First-principles data

According to r2SCAN meta-GGA, Si on C's site in 4H-SiC [P63mc] (4H polytype, charge 0, C3v symmetry, local vibrational mode: the 2nd highest of 2, 2-fold degenerate, in a phonon gap) (remark: its lab check passed, but had no case like this) has a ²⁸Si→³⁰Si isotope shift of the harmonic frequency for the defect's Si atom of -10.0 1/cm.
At the r2SCAN meta-GGA level, the complex formed by a carbon-on-aluminum substitution and a carbon-on-aluminum substitution (C_{Al}–C_{Al}) in alpha-alumina [R-3c] (charge +2, Ci symmetry, local vibrational mode: the 3rd highest of 6, shared by the defect's C and C) (remark: its lab check passed, but had no case like this) shows a Δω_harm (¹²C→¹³C at both defect C atoms) of -38.7 1/cm.
According to r2SCAN meta-GGA, the complex formed by potassium in an interstitial position and a boron-on-silicon substitution (K_{i}–B_{Si}) in quartz (silica) [P3_221] (charge 0, C1 symmetry, local vibrational mode: the highest of 2, in a phonon gap) (remark: its lab check passed, but had no case like this; the structure may be metastable in r2SCAN) has an isotopic shift Δν in the harmonic approximation (¹⁰B relative to ¹¹B at the B atom of the defect) of 11.1 1/cm.
At the r2SCAN meta-GGA level, the complex formed by a native oxygen interstitial and hydrogen in an interstitial position (O_{i}–H_{i}) in InGaZnO4 (IGZO) [P2/m] (Ga and Zn ordered in rows, charge +1, C1 symmetry, local vibrational mode: the 2nd highest of 4, a bend or wag of H across its bond to O) shows a harmonic frequency shift on replacing the defect's hydrogen with deuterium of -284.7 1/cm, a ratio of harmonic wavenumbers before and after replacing the H atom in the defect with deuterium of 1.370 and a harmonic wavenumber shift Δν for ¹⁸O-for-¹⁶O substitution at one oxygen atom 0.99 Å from the defect's hydrogen of -1.6 1/cm.
According to r2SCAN meta-GGA, the complex formed by a silicon-on-nitrogen antisite and a hafnium-on-silicon substitution (Si_{N}–Hf_{Si}) in beta-silicon nitride [P6_3/m] (charge +4, Cs symmetry, local vibrational mode: the highest of 4 found about its light atoms, mainly a stretch of N-Si) (remark: further local modes may be missing; may lie within the host's longitudinal optical band) has a ²⁸Si→³⁰Si isotope shift of the harmonic frequency for the defect's Si atom of -4.5 1/cm.
At the r2SCAN meta-GGA level, the complex formed by hydrogen in an interstitial position and a calcium-on-gallium substitution (H_{i}–Ca_{Ga}) in wurtzite gallium nitride (charge 0, Cs symmetry, local vibrational mode: the highest of 4, mainly a stretch of N-H) shows a harmonic frequency shift on replacing the defect's hydrogen with deuterium of -923.3 1/cm, a ratio of harmonic wavenumbers before and after replacing the H atom in the defect with deuterium of 1.370 and a harmonic wavenumber shift Δν for ¹⁵N-for-¹⁴N substitution at one nitrogen atom 1.02 Å from the defect's hydrogen of -7.2 1/cm.
At the r2SCAN meta-GGA level, Si on Hf's site next to a vacancy of Hf in monoclinic HfO2 [P21/c] (charge -4, C1 symmetry, local vibrational mode: the 2nd highest of 3, mainly a stretch of O-Si) (remark: its lab check passed, but had no case like this) shows a ²⁸Si→³⁰Si isotope shift of the harmonic frequency for the defect's Si atom of -5.6 1/cm.
According to r2SCAN meta-GGA, the complex formed by a substitutional nitrogen dopant and a substitutional indium dopant (N_{Si}–In_{Si}) in diamond cubic silicon (charge 0, C3v symmetry, local vibrational mode: the only one, 2-fold degenerate) has an isotopic shift in harmonic frequency on replacing the defect's ¹⁴N with ¹⁵N of -13.7 1/cm.
According to r2SCAN meta-GGA, the complex formed by hydrogen in an interstitial position and a hafnium-on-zirconium substitution (H_{i}–Hf_{Zr}) in monoclinic zirconia [P2_1/c] (charge -1, C1 symmetry, local vibrational mode: the 2nd highest of 3) has a harmonic frequency shift on replacing the defect's hydrogen with deuterium of -380.9 1/cm and a ratio of harmonic wavenumbers before and after replacing the H atom in the defect with deuterium of 1.392.
At the r2SCAN meta-GGA level, N on O's site in cubic Y2O3 [Ia-3] (charge -1, C1 symmetry, local vibrational mode: the only one) (remark: its lab check passed, but had no case like this) shows an isotopic shift in harmonic frequency on replacing the defect's ¹⁴N with ¹⁵N of -14.7 1/cm.
According to r2SCAN meta-GGA, the complex formed by a native carbon interstitial and a substitutional silicon dopant (C_{i}–Si_{C}) in diamond (carbon) (charge -2, Cs symmetry, local vibrational mode: the highest of 2, mainly a stretch of C-C) has a change in harmonic wavenumber when the defect's carbon-12 atom is replaced by carbon-13 of -41.5 1/cm and a change in harmonic wavenumber when one carbon-12 atom 1.32 Å from the defect's carbon is replaced by carbon-13 of -26.2 1/cm.
At the r2SCAN meta-GGA level, the complex formed by a nitrogen-on-oxygen substitution and a carbon-on-oxygen substitution (N_{O}–C_{O}) in bixbyite indium oxide [Ia-3] (charge +3, C1 symmetry, local vibrational mode: the 2nd highest of 7) (remark: its lab check passed, but had no case like this) shows an isotopic shift in harmonic frequency on replacing the defect's ¹⁴N with ¹⁵N of -1.9 1/cm, a change in harmonic wavenumber when the defect's carbon-12 atom is replaced by carbon-13 of -32.4 1/cm and a harmonic wavenumber shift Δν for ¹⁸O-for-¹⁶O substitution at one oxygen atom 1.32 Å from the defect's carbon of -12.6 1/cm.
According to r2SCAN meta-GGA, Si on As's site next to Si on Ga's site in zinc-blende GaAs [F-43m] (charge 0, C3v symmetry, local vibrational mode: the highest of 4, shared by the defect's Si and Si) has a harmonic frequency shift Δω of the defect with a ³⁰Si–³⁰Si pair relative to ²⁸Si–²⁸Si of -15.0 1/cm.
According to r2SCAN meta-GGA, N on Se's site next to interstitial H in 2H-WSe2 [P63/mmc] (2H polytype, at the measured lattice, charge 0, C3v symmetry, local vibrational mode: the 3rd highest of 5) has a harmonic frequency shift on replacing the defect's hydrogen with deuterium of -18.8 1/cm, a ratio of harmonic wavenumbers before and after replacing the H atom in the defect with deuterium of 1.033 and an isotopic shift in harmonic frequency on replacing the defect's ¹⁴N with ¹⁵N of -17.7 1/cm.
At the r2SCAN meta-GGA level, hydrogen in an interstitial position (H_{i}) in 2H-tungsten disulfide [P6_3/mmc] (2H polytype, at the measured lattice, charge 0, Cs symmetry, local vibrational mode: the 4th highest of 4, mostly of atoms other than the defect's H, in a phonon gap) (remark: its lab check passed, but had no case like this) shows a harmonic frequency shift on replacing the defect's hydrogen with deuterium of -7.0 1/cm, a ratio of harmonic wavenumbers before and after replacing the H atom in the defect with deuterium of 1.030 and a harmonic isotope shift for ³²S → ³⁴S at an S atom 1.43 Å from the defect's H of -5.6 1/cm.
According to r2SCAN meta-GGA, the complex formed by hydrogen in an interstitial position and a niobium-on-molybdenum substitution (H_{i}–Nb_{Mo}) in molybdenite (molybdenum disulfide) [P6_3/mmc] (2H polytype, at the measured lattice, charge 0, Cs symmetry, local vibrational mode: the highest of 3, mainly a stretch of S-H) (remark: the structure may be metastable in r2SCAN) has a harmonic frequency shift on replacing the defect's hydrogen with deuterium of -701.9 1/cm, a ratio of harmonic wavenumbers before and after replacing the H atom in the defect with deuterium of 1.392 and a harmonic isotope shift for ³²S → ³⁴S at an S atom 1.36 Å from the defect's H of -2.2 1/cm.